DFT results

In4S3Te3 (Cm), sheet, 1 layer | PET-OMat-S+D3(BJ) (machine-learned potential) | cleavage energy: 0.36 J/m²
(110) C5W6 surface (C2/m), 8.7 Å thin film | DFT (LDA) | computed E_gap: 0.00 eV